DFT results

According to PET-MAD-S 1.6 (machine-learned potential), a neutral germanium-site vacancy (site 7 of 9) in trigonal Ge9Si2C in P3m1, trigonal (48-atom cell, from the pure elements) has a formation enthalpy of 2.2 eV.